First-principles data

Crystal; Symmetry; Method; Remark; Formation energy per atom [eV atom⁻¹]; lab value
antiperovskite La3AlC; -; OFR2; -; -0.31; -
ordered HfGa0.5Al1.5; R-3m, #166; PET-MAD-S 1.6 (machine-learned potential); -; -0.49; -
BaScCuS3; Cmcm; AM05; doubtful: it includes the strain energy of another functional's geometry; -1.62; -
InClBr2; P1, #1; HSE06+D3(BJ); -; -1.22; -
Zr4CdSiC2; P-6m2, #187; SCAN+rVV10; doubtful: it includes the strain energy of another functional's geometry; -0.77; -
ScRhFeCd; F-43m, #216; HSE06; -; -0.20; -
NbNiSi; P4/nmm, #129; SCAN; -; -0.72; -
Mg3Au4Sn; Im-3m, #229; rev-vdW-DF2; doubtful: it includes the strain energy of another functional's geometry; -0.41; -
In2Ga2AsP3; R3m, #160; PET-OMat-S (machine-learned potential); -; -0.17; -
La4Al3GaO12; P-1, #2; PBEsol; -; -3.24; -
3R-YCuO2; -; MACE-MPA-0 (machine-learned potential); -; -2.50; -
Li2InGaO4; I-4, #82; r2SCAN; -; -2.02; -
Ga5AlP3N3; P3m1, #156; PBEsol; -; -0.27; -
TaAu; Pmmn; PBEsol; -; -0.13; -
Ti3VC2Sb2; P3m1, #156; LDA; doubtful: it includes the strain energy of another functional's geometry; -0.69; -
IrRhPt10; C2/m, #12; LDA; -; 0.02; -
Si2CGe; P6_3mc, #186; r2SCAN; -; 0.35; -
NbIrSn; F-43m, #216; optB86b-vdW; -; -0.53; -
HfTiMoAg; P4mm, #99; TM; -; -0.08; -
Cd3HgSSe3; Amm2, #38; LDA; -; -0.47; -
Ta4CuGa; I422, #97; TPSS; doubtful: it includes the strain energy of another functional's geometry; -0.12; -
high-temperature hexagonal BaAl2O4; -; SevenNet-0 (machine-learned potential); -; -3.10; BaAl2O4 (P63): formation enthalpy = -3.4462 eV/atom (298 K)
alpha-ThSi2-type LaSi2; I41/amd; LDA; -; -0.67; formation enthalpy = -183 kJ/mol, or -0.633 eV/atom (298 K)
ZrSeS; P2/m, #10; rVV10; -; -1.51; -